First-principles data

| Formula | Space group | Case | Method | Remark | Result |
|---|---|---|---|---|---|
| cubic C | Fd-3m, no. 227 | substitutional Pd atom, charge -1, spin 3/2, about Td symmetry, nucleus: C with 4 C at 1.54 Å, 4.62 Å from the atom with the most spin, mean of 4 alike | DD-PBE0 on HSE06 geometries | - | ¹³C Fermi contact term a 1.76 MHz; axial component b of the carbon-13 hyperfine tensor (A∥ = a + 2b) 0.12 MHz; Voronoi spin population of the atom 0.002 electrons |
| 4H-SiC | P6_3mc, no. 186 | complex formed by a B-for-Si substitution and a vanadium-for-Si substitution, 4H polytype, charge -1, spin 1/2, on the hexagonal site of Si and the quasi-cubic site of Si, about C1 symmetry, nucleus: C with 3 Si at 1.87 to 1.88 Å and 1 V at 2.02 Å, 2.02 Å from the atom with the most spin | r2SCAN on HSE06 geometries | in a test radical the isotropic part was over 25% off the all-electron value | ¹³C Fermi contact term a -16.6 MHz; axial component b of the carbon-13 hyperfine tensor (A∥ = a + 2b) 0.87 MHz |